Calculated properties

1. ordered SnPtS3.5Se0.5 (P3m1): PET-OMAD-S+D3(BJ) (machine-learned potential) (remark: doubtful: it relaxed to a cell whose proportions differ from the given one's by over 8%) bulk modulus 65 GPa